According to transition-state theory on ωB97M-V//r2SCAN+rVV10, hexamethyldisilazane adsorbed on amorphous SiO2 film surface with an areal OH density of 4.1/nm² (1.45 nm² cell) (remark: not checked against measurements; one patch of a glass that a learned potential made; the reference surface relaxed to a lower form; the slab has a lower form) has a molecular desorption activation energy from the local Arrhenius slope at 250 °C of 1.00 eV, a log10(k_des/s⁻¹) for molecular desorption at 150 °C of 6.9, a log10(k_des/s⁻¹) for molecular desorption at 250 °C of 9.2, a log10(k_des/s⁻¹) for molecular desorption at 350 °C of 10.7 and a log10(k_des/s⁻¹) for molecular desorption at 450 °C of 11.8. At the transition-state theory on ωB97M-V//r2SCAN+rVV10 level, pinacolborane adsorbed on non-crystalline Si3N4 with 4.3 surface NH2 and 4.3 surface NH per square nanometer (1.16 nm² cell) (remark: not checked against measurements; one patch of a glass that a learned potential made; the slab has a lower form) shows a molecular desorption activation energy from the local Arrhenius slope at 250 °C of 0.88 eV, a log10(k_des/s⁻¹) for molecular desorption at 150 °C of 7.8, a log10(k_des/s⁻¹) for molecular desorption at 250 °C of 9.9, a log10(k_des/s⁻¹) for molecular desorption at 350 °C of 11.2 and a log10(k_des/s⁻¹) for molecular desorption at 450 °C of 12.2.